Computed values

Compound, Space group, Theory, Result
BeB2C2, Pmmn, r2SCAN meta-GGA, net magnetic moment μ 0.00 μB/atom
PbB2O4, Ama2, HSE06 hybrid DFT, calculated minimum direct energy gap 5.51 eV; calculated Eg (with SOC) 4.97 eV